Relaxed structures from a DFT study of Sb on Al's site at the intrinsic stacking fault on (111) in AlSb (F-43m)

They can include metastable forms, forms that only their symmetry keeps from distorting, and reference structures, such as a clean host or a free molecule. Many lattices were held, and may come from another functional. Learned potentials proposed many of the starting structures, and made any amorphous part.

A periodic cell with the fault and a point defect at one site (95 Al and 97 Sb atoms), relaxed in r2SCAN:
192
Lattice="13.1117 -7.5701 0 0 15.1401 0 0 0 28.5801" pbc="T T T"
Sb 13.11 -7.569 2.656
Sb 6.552 -3.783 2.652
Sb 10.927 -3.786 2.66
Sb 4.368 0.002 2.656
Sb 8.737 0.003 2.651
Sb 13.109 -0.001 2.652
Sb 2.183 3.785 2.656
Sb 6.551 3.785 2.66
Sb 10.926 3.787 2.652
Sb 4.368 7.569 2.652
Sb 8.741 7.573 2.652
Sb 2.183 11.36 2.66
Al 8.737 -5.044 3.54
Al 6.554 -1.26 3.544
Al 10.921 -1.259 3.539
Al 8.741 2.526 3.54
Al 13.11 2.522 3.54
Al 2.183 6.309 3.544
Al 6.556 6.311 3.54
Al 10.924 6.31 3.544
Al 4.368 10.092 3.54
Al 2.183 -1.256 3.552
Al 0.002 2.523 3.551
Al 4.365 2.523 3.551
Sb 8.733 -5.041 6.213
Sb 2.183 -1.254 6.227
Sb 6.551 -1.259 6.219
Sb 10.917 -1.257 6.212
Sb 0.004 2.521 6.227
Sb 4.363 2.522 6.227
Sb 8.744 2.53 6.213
Sb 13.109 2.518 6.213
Sb 2.182 6.307 6.219
Sb 6.559 6.313 6.213
Sb 10.926 6.311 6.219
Sb 4.366 10.088 6.213
Al 10.918 -6.3 7.098
Al 8.736 -2.52 7.11
Al 13.1 -2.52 7.098
Al 2.183 1.263 7.145
Al 6.56 1.269 7.098
Al 10.923 1.263 7.108
Al 4.376 5.051 7.099
Al 8.741 5.05 7.11
Al 2.182 8.83 7.11
Al 6.553 8.834 7.108
Al -0.001 12.61 7.099
Al 4.366 12.61 7.098
Sb 10.909 -6.298 9.769
Sb 8.734 -2.52 9.786
Sb 13.093 -2.514 9.769
Sb 2.183 1.263 9.835
Sb 6.569 1.273 9.769
Sb 10.923 1.263 9.782
Sb 13.109 5.03 9.769
Sb 4.384 5.057 9.769
Sb 8.742 5.051 9.787
Sb 2.182 8.828 9.786
Sb 6.552 8.833 9.782
Sb 4.367 12.599 9.769
Al 4.404 -0.02 10.643
Al 2.183 3.828 10.643
Al 13.074 7.551 10.643
Al 10.92 -3.781 10.679
Al 8.741 0.003 10.684
Al 13.105 0.003 10.684
Al 6.557 3.789 10.68
Al 10.923 3.783 10.684
Al 4.37 7.574 10.684
Al 8.736 7.574 10.684
Al 2.182 11.352 10.68
Al 6.553 11.353 10.683
Sb 4.605 -0.136 13.294
Sb 2.182 4.06 13.293
Sb 12.874 7.435 13.293
Sb 10.924 -3.784 13.37
Sb 8.773 -0.006 13.371
Sb 13.098 0.034 13.37
Sb 6.553 3.787 13.37
Sb 10.9 3.762 13.37
Sb 4.378 7.605 13.371
Sb 8.706 7.564 13.37
Sb 6.577 11.331 13.37
Sb 2.182 11.356 13.37
Sb 2.184 1.263 14.247
Al 8.738 -2.522 14.274
Al 13.069 -2.468 14.285
Al 6.621 1.27 14.286
Al 10.924 1.264 14.284
Al 8.738 5.048 14.274
Al 13.082 4.987 14.286
Al 4.407 5.103 14.285
Al 2.181 8.833 14.274
Al 6.554 8.833 14.284
Al 10.858 8.84 14.286
Al 4.395 12.555 14.286
Sb 8.738 -2.522 16.963
Sb 13.105 -2.515 16.968
Sb 6.563 1.264 16.968
Sb 10.924 1.263 16.971
Sb 8.74 5.049 16.964
Sb 13.106 5.04 16.968
Sb 4.373 5.055 16.968
Sb 2.183 8.832 16.963
Sb 6.554 8.833 16.971
Sb 10.916 8.834 16.968
Sb 4.372 12.61 16.968
Sb 2.183 1.263 17.201
Al 6.559 -3.787 17.868
Al 10.921 -3.782 17.864
Al 4.406 -0.02 17.89
Al 8.745 -0.002 17.867
Al 13.109 0.007 17.867
Al 2.184 3.829 17.89
Al 6.557 3.788 17.864
Al 10.919 3.783 17.868
Al 13.073 7.55 17.891
Al 4.368 7.578 17.867
Al 8.734 7.569 17.867
Al 2.183 11.353 17.864
Sb 6.558 -3.785 20.542
Sb 10.924 -3.784 20.538
Sb 8.742 -0.002 20.542
Sb 6.554 3.787 20.538
Sb 10.921 3.785 20.543
Sb -0.001 7.575 20.542
Sb 4.367 7.575 20.542
Sb 8.737 7.568 20.542
Sb 2.183 11.356 20.538
Sb 4.386 -0.009 20.559
Sb 2.184 3.806 20.559
Sb 13.093 7.561 20.56
Al 8.741 -5.048 21.431
Al 13.11 -5.045 21.427
Al 2.184 -1.261 21.428
Al 6.567 -1.268 21.449
Al 10.928 -1.261 21.431
Al 4.37 2.525 21.428
Al 8.738 2.522 21.431
Al 13.108 2.527 21.431
Al 2.183 6.325 21.449
Al 6.551 6.31 21.431
Al 10.912 6.302 21.45
Al 4.37 10.097 21.431
Sb 8.741 -5.047 24.106
Sb 13.11 -5.046 24.103
Sb 2.183 -1.261 24.104
Sb 6.56 -1.265 24.12
Sb 10.926 -1.261 24.106
Sb 4.369 2.525 24.103
Sb 8.738 2.523 24.106
Sb 13.11 2.526 24.106
Sb 2.184 6.317 24.12
Sb 6.553 6.309 24.106
Sb 10.918 6.305 24.121
Sb 4.369 10.096 24.106
Al 10.926 -6.307 24.998
Al 4.368 -2.522 24.998
Al 8.746 -2.526 25.003
Al 2.184 1.263 24.994
Al 6.553 1.263 24.998
Al 10.925 1.263 24.995
Al -0.001 5.047 24.998
Al 4.369 5.047 24.998
Al 8.733 5.044 25.004
Al 2.184 8.84 25.004
Al 6.554 8.833 24.995
Al -0.001 12.618 24.998
Sb 10.925 -6.307 27.671
Sb 4.367 -2.521 27.672
Sb 8.743 -2.524 27.676
Sb 13.11 -2.524 27.671
Sb 2.183 1.263 27.669
Sb 6.553 1.263 27.671
Sb 10.925 1.263 27.669
Sb 4.369 5.046 27.672
Sb 8.735 5.045 27.677
Sb 2.183 8.837 27.677
Sb 6.554 8.833 27.669
Sb -0.001 12.619 27.672
Al 6.553 -3.783 28.558
Al 10.927 -3.786 28.566
Al -0.001 0.002 28.561
Al 4.368 0.002 28.561
Al 8.739 0.001 28.558
Al 13.11 0.001 28.558
Al 2.183 3.785 28.561
Al 6.551 3.784 28.567
Al 10.925 3.786 28.558
Al 4.369 7.571 28.558
Al 8.74 7.571 28.558
Al 2.184 11.36 28.567

A periodic cell with the fault and a point defect at one site (95 Al and 97 Sb atoms), relaxed in r2SCAN:
192
Lattice="13.1117 -7.5701 0 0 15.1401 0 0 0 28.5801" pbc="T T T"
Sb 6.541 -3.775 2.643
Sb 6.576 3.795 2.642
Sb 0.003 7.549 2.642
Sb 10.927 -3.785 2.658
Sb 0.002 -0.001 2.671
Sb 4.374 0 2.658
Sb 8.744 0 2.662
Sb 2.189 3.785 2.658
Sb 10.929 3.783 2.658
Sb 4.373 7.57 2.662
Sb 8.742 7.57 2.658
Sb 2.188 11.353 2.658
Al 8.724 -5.036 3.514
Al 4.393 2.534 3.513
Al 0.003 10.07 3.513
Al 2.192 -1.264 3.553
Al 6.558 -1.259 3.553
Al 10.927 -1.264 3.553
Al 0.002 2.527 3.553
Al 8.746 2.522 3.553
Al 2.19 6.306 3.553
Al 6.559 6.311 3.553
Al 10.925 6.306 3.553
Al 4.371 10.092 3.553
Sb 8.696 -5.02 6.177
Sb 2.192 -1.266 6.234
Sb 6.558 -1.257 6.233
Sb 10.922 -1.265 6.233
Sb 0.001 2.529 6.234
Sb 4.419 2.55 6.177
Sb 8.747 2.52 6.232
Sb 2.192 6.305 6.232
Sb 6.557 6.313 6.233
Sb 10.922 6.305 6.234
Sb 0.001 10.039 6.177
Sb 4.367 10.089 6.232
Al 10.868 -6.274 7.073
Al 4.378 -2.527 7.115
Al 8.739 -2.522 7.124
Al 2.247 1.296 7.071
Al 6.561 1.264 7.124
Al 10.928 1.257 7.124
Al 4.376 5.048 7.124
Al 8.737 5.043 7.115
Al 0.001 5.052 7.115
Al 2.186 8.827 7.124
Al 6.553 8.834 7.124
Al 0.001 12.547 7.073
Sb -0.001 -0.001 9.151
Sb 10.721 -6.191 9.767
Sb 4.389 -2.535 9.795
Sb 8.739 -2.523 9.805
Sb 6.557 1.262 9.804
Sb 10.925 1.259 9.805
Sb 2.39 1.379 9.765
Sb 4.371 5.047 9.804
Sb 8.722 5.036 9.795
Sb 0 5.068 9.795
Sb 2.185 8.83 9.805
Sb 6.553 8.831 9.805
Sb -0.001 12.38 9.767
Al 6.567 -3.792 10.725
Al 8.74 -0.001 10.713
Al 6.544 3.778 10.725
Al -0.001 7.583 10.725
Al 4.37 7.569 10.713
Al 10.94 -3.711 10.769
Al 4.427 -0.05 10.768
Al 10.854 3.759 10.769
Al 2.171 3.859 10.768
Al 8.683 7.52 10.769
Al 2.257 11.33 10.769
Sb 13.11 -7.57 13.112
Sb 10.932 -3.814 13.435
Sb 4.34 0.007 13.434
Sb 8.739 -0.001 13.397
Sb 13.11 0.004 13.404
Sb 2.176 3.756 13.434
Sb 6.55 3.783 13.404
Sb 10.945 3.805 13.435
Sb 4.368 7.57 13.397
Sb 8.767 7.577 13.435
Sb 2.162 11.375 13.435
Sb 6.557 11.353 13.405
Al 8.748 -2.528 14.298
Al 13.109 -2.522 14.302
Al 2.058 1.189 14.28
Al 6.545 1.255 14.298
Al 10.923 1.272 14.298
Al 4.359 5.042 14.298
Al 8.737 5.045 14.303
Al 13.109 5.19 14.28
Al 2.184 8.842 14.298
Al 6.562 8.825 14.298
Al 11.049 8.759 14.281
Al 4.37 12.615 14.302
Sb 10.929 -6.311 16.972
Sb 4.37 -2.524 16.987
Sb 8.741 -2.524 16.983
Sb 13.11 -2.522 16.987
Sb 2.179 1.259 16.972
Sb 6.553 1.261 16.983
Sb 10.924 1.263 16.983
Sb 4.368 5.047 16.983
Sb 8.738 5.046 16.988
Sb 13.11 5.052 16.972
Sb 2.184 8.833 16.983
Sb 6.555 8.831 16.983
Al 13.11 -7.57 17.875
Al 6.555 -3.785 17.874
Al 10.926 -3.794 17.87
Al 4.361 0.004 17.87
Al 8.739 0 17.872
Al 13.11 0.001 17.874
Al 2.183 3.776 17.87
Al 6.554 3.785 17.874
Al 10.932 3.79 17.87
Al 4.369 7.57 17.872
Al 8.748 7.574 17.87
Al 2.177 11.361 17.87
Sb 6.557 -3.786 20.548
Sb 10.927 -3.785 20.546
Sb -0.001 0 20.548
Sb 4.369 0 20.545
Sb 8.74 0 20.546
Sb 2.184 3.785 20.545
Sb 6.553 3.784 20.548
Sb 10.926 3.786 20.545
Sb -0.001 7.573 20.548
Sb 4.37 7.57 20.546
Sb 8.741 7.57 20.546
Sb 2.185 11.356 20.545
Al 8.743 -5.048 21.436
Al 2.183 -1.26 21.434
Al 6.555 -1.261 21.433
Al 10.926 -1.262 21.433
Al -0.001 2.521 21.434
Al 4.368 2.523 21.436
Al 8.741 2.524 21.433
Al 2.185 6.308 21.433
Al 6.556 6.309 21.433
Al 10.928 6.31 21.434
Al -0.001 10.096 21.436
Al 4.369 10.094 21.433
Sb 8.743 -5.047 24.112
Sb 2.185 -1.26 24.109
Sb 6.558 -1.261 24.109
Sb 10.927 -1.261 24.109
Sb 0.001 2.522 24.109
Sb 4.371 2.523 24.112
Sb 8.742 2.523 24.109
Sb 2.187 6.309 24.109
Sb 6.557 6.309 24.109
Sb 10.929 6.31 24.109
Sb 0.001 10.095 24.112
Sb 4.372 10.093 24.109
Al 10.929 -6.309 25.001
Al 4.37 -2.522 24.991
Al 8.743 -2.523 24.998
Al 2.186 1.262 25.001
Al 6.557 1.262 24.998
Al 10.927 1.262 24.998
Al 0.001 5.045 24.991
Al 4.371 5.048 24.998
Al 8.744 5.048 24.991
Al 2.187 8.832 24.998
Al 6.557 8.832 24.998
Al 0.001 12.618 25.001
Sb 10.93 -6.309 27.678
Sb 4.368 -2.521 27.664
Sb 8.743 -2.523 27.674
Sb 2.187 1.261 27.678
Sb 6.559 1.262 27.674
Sb 10.929 1.261 27.674
Sb 0.003 5.041 27.664
Sb 4.374 5.047 27.674
Sb 8.749 5.05 27.664
Sb 2.188 8.831 27.674
Sb 6.558 8.832 27.674
Sb 0.003 12.618 27.678
Al 6.566 3.79 28.55
Al 6.551 -3.781 28.55
Al 10.93 -3.784 28.561
Al 0.003 0 28.572
Al 4.373 -0.001 28.561
Al 8.744 0 28.565
Al 2.187 3.786 28.561
Al 10.928 3.785 28.561
Al 0.003 7.561 28.55
Al 4.373 7.57 28.565
Al 8.743 7.569 28.561
Al 2.189 11.355 28.561

A periodic cell with the fault and a point defect at one site (95 Al and 97 Sb atoms), relaxed in r2SCAN:
192
Lattice="13.1117 -7.5701 0 0 15.1401 0 0 0 28.5801" pbc="T T T"
Sb 6.546 -3.779 2.636
Sb 10.93 -3.788 2.648
Sb 4.373 -0.001 2.649
Sb 2.189 3.782 2.649
Sb 6.573 3.791 2.637
Sb 10.931 3.784 2.649
Sb 0.003 7.552 2.637
Sb 8.746 7.569 2.649
Sb 2.187 11.354 2.648
Sb 0.003 -0.002 2.657
Sb 8.744 -0.002 2.655
Sb 4.374 7.568 2.655
Al 8.729 -5.04 3.515
Al 2.19 -1.264 3.544
Al 6.557 -1.261 3.541
Al 10.929 -1.267 3.541
Al 0.003 2.523 3.544
Al 4.389 2.53 3.515
Al 8.748 2.523 3.541
Al 2.189 6.303 3.541
Al 6.562 6.309 3.541
Al 10.929 6.306 3.544
Al 0.003 10.074 3.515
Al 4.371 10.093 3.541
Sb 8.722 -5.036 6.183
Sb 2.191 -1.265 6.223
Sb 6.557 -1.261 6.218
Sb 10.929 -1.267 6.218
Sb 0.003 2.524 6.222
Sb 4.396 2.534 6.183
Sb 8.748 2.522 6.218
Sb 2.189 6.303 6.218
Sb 6.561 6.309 6.218
Sb 10.928 6.305 6.223
Sb 0.003 10.065 6.183
Sb 4.371 10.092 6.218
Al 10.902 -6.294 7.061
Al 4.377 -2.527 7.115
Al 8.741 -2.524 7.109
Al 2.217 1.276 7.061
Al 6.562 1.262 7.109
Al 10.93 1.256 7.109
Al 0.003 5.048 7.114
Al 4.377 5.046 7.109
Al 8.742 5.043 7.114
Al 2.188 8.826 7.109
Al 6.557 8.832 7.109
Al 0.004 12.582 7.062
Sb 10.707 -6.18 9.704
Sb 2.409 1.387 9.705
Sb 0.004 12.358 9.705
Sb 4.373 -2.525 9.792
Sb 8.72 -2.503 9.785
Sb 10.923 1.228 9.786
Sb 6.589 1.271 9.786
Sb 0.003 5.044 9.792
Sb 8.745 5.046 9.792
Sb 4.397 5.066 9.786
Sb 2.195 8.798 9.785
Sb 6.528 8.84 9.786
Al 6.557 -3.785 10.693
Al 10.902 -3.731 10.698
Sb 0.003 -0.001 10.688
Al 4.435 -0.006 10.699
Al 8.743 -0.002 10.69
Al 10.896 3.732 10.698
Al 2.215 3.838 10.698
Al 6.561 3.785 10.693
Al 0.003 7.566 10.693
Al 4.373 7.568 10.691
Al 8.683 7.565 10.698
Al 2.223 11.302 10.698
Sb 6.559 -3.787 13.381
Sb 10.926 -3.782 13.382
Sb 4.378 -0.002 13.383
Sb 8.743 -0.001 13.378
Sb 2.189 3.788 13.383
Sb 6.557 3.783 13.381
Sb 10.926 3.78 13.382
Sb 0.002 7.569 13.381
Sb 4.373 7.569 13.378
Sb 8.739 7.568 13.382
Sb 2.19 11.35 13.383
Sb 0.003 -0.001 13.651
Al 10.892 -6.289 14.321
Al 4.375 -2.526 14.287
Al 8.741 -2.521 14.285
Al 2.224 1.281 14.322
Al 6.562 1.26 14.285
Al 10.926 1.257 14.284
Al 0.002 5.048 14.287
Al 4.375 5.049 14.285
Al 8.741 5.044 14.287
Al 2.19 8.826 14.285
Al 6.554 8.83 14.284
Al 0.002 12.574 14.321
Sb 10.909 -6.298 17
Sb 4.369 -2.522 16.974
Sb 8.74 -2.522 16.971
Sb 2.207 1.272 17.001
Sb 6.562 1.263 16.971
Sb 10.929 1.256 16.971
Sb 0.002 5.042 16.974
Sb 4.376 5.048 16.971
Sb 8.747 5.048 16.974
Sb 2.188 8.826 16.971
Sb 6.554 8.833 16.97
Sb 0.002 12.593 17
Al 0.002 -0.001 17.845
Al 6.556 -3.784 17.865
Al 10.923 -3.775 17.879
Al 4.385 -0.001 17.879
Al 8.744 -0.001 17.865
Al 2.193 3.795 17.879
Al 6.561 3.785 17.865
Al 10.922 3.774 17.879
Al 0.002 7.566 17.865
Al 4.373 7.569 17.865
Al 8.731 7.569 17.879
Al 2.194 11.344 17.879
Sb 6.558 -3.786 20.539
Sb 10.928 -3.781 20.549
Sb 0.002 -0.001 20.524
Sb 4.377 -0.004 20.549
Sb 8.743 -0.001 20.539
Sb 2.187 3.789 20.549
Sb 6.557 3.784 20.539
Sb 10.924 3.781 20.549
Sb 0.002 7.57 20.539
Sb 4.372 7.569 20.539
Sb 8.738 7.567 20.549
Sb 2.191 11.351 20.549
Al 8.743 -5.047 21.432
Al 2.184 -1.261 21.425
Al 6.562 -1.265 21.434
Al 10.928 -1.258 21.434
Al 0.002 2.519 21.425
Al 4.373 2.523 21.432
Al 8.739 2.52 21.434
Al 2.187 6.312 21.434
Al 6.554 6.305 21.434
Al 10.931 6.309 21.425
Al 0.002 10.092 21.432
Al 4.376 10.09 21.434
Sb 8.743 -5.048 24.106
Sb 2.185 -1.261 24.099
Sb 6.561 -1.264 24.106
Sb 10.928 -1.26 24.106
Sb 0.002 2.519 24.099
Sb 4.373 2.522 24.106
Sb 8.741 2.521 24.106
Sb 2.188 6.31 24.106
Sb 6.556 6.306 24.106
Sb 10.931 6.309 24.099
Sb 0.002 10.092 24.106
Sb 4.375 10.09 24.106
Al 10.93 -6.31 24.993
Al 4.371 -2.523 24.985
Al 8.745 -2.525 24.996
Al 2.187 1.26 24.993
Al 6.557 1.259 24.996
Al 10.928 1.262 24.996
Al 0.002 5.043 24.985
Al 4.371 5.045 24.996
Al 8.746 5.047 24.985
Al 2.188 8.832 24.996
Al 6.559 8.829 24.996
Al 0.002 12.617 24.993
Sb 10.93 -6.311 27.668
Sb 4.369 -2.522 27.657
Sb 8.744 -2.525 27.669
Sb 2.187 1.259 27.668
Sb 6.559 1.26 27.669
Sb 10.929 1.26 27.67
Sb 0.003 5.04 27.658
Sb 4.373 5.045 27.669
Sb 8.749 5.048 27.658
Sb 2.188 8.83 27.669
Sb 6.559 8.83 27.669
Sb 0.003 12.616 27.668
Al 6.552 -3.783 28.546
Al 6.565 3.787 28.546
Al 0.003 7.561 28.546
Al 10.931 -3.787 28.555
Al 0.003 -0.002 28.561
Al 4.372 -0.002 28.555
Al 8.744 -0.001 28.559
Al 2.187 3.783 28.555
Al 10.929 3.785 28.555
Al 4.374 7.568 28.559
Al 8.745 7.568 28.555
Al 2.188 11.355 28.555

A periodic cell with the fault and a point defect at one site (95 Al and 97 Sb atoms), relaxed in r2SCAN:
192
Lattice="13.1117 -7.5701 0 0 15.1401 0 0 0 28.5801" pbc="T T T"
Sb 6.562 -3.788 2.664
Sb 10.929 -3.788 2.661
Sb 0.002 -0.001 2.657
Sb 4.372 0 2.66
Sb 8.744 -0.001 2.653
Sb 2.187 3.783 2.661
Sb 6.554 3.782 2.664
Sb 10.93 3.785 2.66
Sb 0.002 7.573 2.664
Sb 4.373 7.569 2.654
Sb 8.745 7.569 2.661
Sb 2.186 11.355 2.66
Al 6.559 -1.262 3.545
Al 10.928 -1.263 3.545
Al 8.744 2.521 3.545
Al 2.189 6.308 3.545
Al 6.557 6.308 3.545
Al 4.373 10.092 3.545
Al 8.746 -5.049 3.556
Al 2.187 -1.262 3.55
Al 0.002 2.521 3.551
Al 4.37 2.521 3.555
Al 10.93 6.308 3.55
Al 0.002 10.096 3.555
Sb 8.746 -5.05 6.23
Sb 2.186 -1.263 6.225
Sb 6.559 -1.262 6.218
Sb 10.927 -1.264 6.218
Sb 0.002 2.52 6.226
Sb 4.37 2.52 6.229
Sb 8.745 2.52 6.218
Sb 2.189 6.306 6.218
Sb 6.557 6.308 6.218
Sb 10.93 6.307 6.225
Sb 0.002 10.095 6.229
Sb 4.372 10.09 6.218
Al 10.932 -6.312 7.123
Al 4.375 -2.526 7.105
Al 8.742 -2.524 7.11
Al 2.185 1.258 7.122
Al 6.56 1.261 7.109
Al 10.929 1.258 7.11
Al 0.003 5.047 7.105
Al 4.375 5.046 7.11
Al 8.741 5.044 7.105
Al 2.188 8.828 7.11
Al 6.556 8.831 7.11
Al 0.002 12.618 7.122
Sb 10.932 -6.313 9.798
Sb 8.74 -2.523 9.782
Sb 2.184 1.257 9.798
Sb 6.562 1.261 9.782
Sb 10.929 1.255 9.782
Sb 0.003 5.049 9.777
Sb 4.377 5.046 9.783
Sb 8.739 5.042 9.777
Sb 2.188 8.825 9.782
Sb 6.554 8.831 9.782
Sb 0.002 12.619 9.797
Sb 4.377 12.612 9.776
Al 6.559 -3.788 10.684
Al 10.929 -3.779 10.671
Al 0.003 -0.002 10.719
Al 4.38 -0.006 10.67
Al 8.744 -0.002 10.684
Al 2.188 3.79 10.671
Al 6.558 3.782 10.684
Al 10.923 3.779 10.671
Al 0.002 7.569 10.684
Al 4.373 7.568 10.684
Al 8.737 7.564 10.671
Al 2.194 11.349 10.671
Sb 6.564 -3.791 13.373
Sb 10.93 -3.767 13.353
Sb 0.001 -0.001 13.42
Sb 4.389 -0.013 13.353
Sb 8.744 -0.002 13.37
Sb 2.187 3.801 13.354
Sb 6.553 3.779 13.372
Sb 10.912 3.775 13.354
Sb 0.002 7.574 13.372
Sb 4.373 7.567 13.37
Sb 8.727 7.557 13.353
Sb 2.205 11.344 13.354
Al 10.891 -6.289 14.227
Al 2.223 1.279 14.229
Al 0.003 12.574 14.228
Al 4.378 -2.529 14.267
Al 8.744 -2.522 14.273
Al 6.56 1.257 14.273
Al 10.925 1.259 14.273
Al 0.003 5.05 14.268
Al 4.372 5.047 14.274
Al 8.738 5.041 14.268
Al 2.191 8.828 14.273
Al 6.555 8.827 14.274
Sb 10.677 -6.165 16.871
Sb 2.43 1.398 16.875
Sb 0.006 12.334 16.874
Sb 4.377 -2.526 16.957
Sb 8.721 -2.498 16.959
Sb 10.92 1.229 16.96
Sb 6.59 1.268 16.959
Sb 0.003 5.046 16.957
Sb 8.744 5.045 16.957
Sb 4.395 5.069 16.96
Sb 2.197 8.798 16.959
Sb 6.524 8.836 16.96
Sb 13.11 -7.57 17.809
Al 6.561 -3.788 17.857
Al 10.904 -3.723 17.866
Al 4.439 -0.012 17.866
Al 8.743 0 17.866
Al 10.891 3.732 17.865
Al 2.213 3.842 17.866
Al 6.559 3.784 17.857
Al 0.003 7.569 17.857
Al 4.371 7.567 17.866
Al 8.677 7.559 17.866
Al 2.232 11.301 17.866
Sb 6.557 -3.785 20.534
Sb 10.925 -3.781 20.539
Sb 4.381 -0.001 20.538
Sb 8.745 -0.001 20.542
Sb 2.193 3.789 20.539
Sb 6.562 3.785 20.534
Sb 10.927 3.778 20.538
Sb 0.004 7.566 20.534
Sb 4.374 7.568 20.543
Sb 8.738 7.57 20.539
Sb 2.191 11.347 20.539
Sb 0.004 -0.003 20.747
Al 8.74 -5.045 21.429
Al 6.564 -1.265 21.436
Al 10.93 -1.259 21.436
Al 4.379 2.524 21.429
Al 8.741 2.52 21.436
Al 2.189 6.311 21.436
Al 6.556 6.305 21.436
Al 0.003 10.087 21.429
Al 4.378 10.089 21.436
Al 2.225 -1.284 21.46
Al 0.004 2.562 21.46
Al 10.895 6.287 21.46
Sb 8.743 -5.047 24.105
Sb 2.203 -1.271 24.129
Sb 6.56 -1.265 24.111
Sb 10.931 -1.26 24.111
Sb 0.003 2.54 24.13
Sb 4.374 2.523 24.104
Sb 8.742 2.523 24.111
Sb 2.187 6.31 24.111
Sb 6.557 6.306 24.111
Sb 10.914 6.299 24.13
Sb 0.003 10.092 24.105
Sb 4.376 10.092 24.111
Al 10.928 -6.308 24.998
Al 4.386 -2.531 25.018
Al 8.746 -2.524 24.999
Al 2.19 1.262 24.998
Al 6.558 1.259 24.999
Al 10.929 1.263 24.999
Al 4.372 5.045 24.999
Al 8.732 5.039 25.018
Al 0.003 5.06 25.019
Al 2.189 8.833 24.999
Al 6.56 8.829 24.999
Al 0.003 12.614 24.998
Sb 10.928 -6.309 27.673
Sb 4.379 -2.528 27.689
Sb 8.745 -2.525 27.674
Sb 2.189 1.262 27.673
Sb 6.557 1.261 27.673
Sb 10.93 1.263 27.674
Sb 4.372 5.045 27.674
Sb 8.738 5.043 27.689
Sb 0.003 5.053 27.689
Sb 2.187 8.833 27.674
Sb 6.56 8.831 27.674
Sb 0.003 12.615 27.673
Al 6.565 -3.789 28.572
Al 10.929 -3.786 28.567
Al 0.003 0 28.562
Al 4.373 0 28.566
Al 8.744 -0.001 28.56
Al 2.188 3.784 28.567
Al 6.553 3.781 28.572
Al 10.93 3.785 28.567
Al 0.003 7.576 28.572
Al 4.373 7.569 28.56
Al 8.744 7.57 28.567
Al 2.188 11.355 28.567
